1. Mn7Os2Ir2Ga (No. 119): SCAN maximum local moment m_max 3.68 μ_B, magnetic polarization J 0.20 T, absolute spin polarisation at the Fermi level 18 %, energy change from FM to the most stable non-FM ordering -461 meV per magnetic atom
2. AcNiO2 (No. 123): r2SCAN shear modulus G 71 GPa, Young's modulus E 183 GPa
3. Tl2SnS3 (No. 62): DD-RSH-CAM with spin-orbit coupling calculated lowest direct band-to-band transition energy minus band gap in DD-RSH-CAM 0.00 eV
4. ThCr2Si2 (110) surface (No. 139): r2SCAN work function Φ 3.52 eV
5. HfTi2O6 (P21/c): r2SCAN atomic volume 11.4 Å³/atom
6. MgAl3GeN5 (No. 4): r2SCAN calculated direct gap E_g^dir 3.76 eV
7. WRh3As5 (No. 187): r²SCAN+rVV10 atomic volume 18.0 Å³/atom
8. BaVO3 (No. 194): r2SCAN atomic volume 13.0 Å³/atom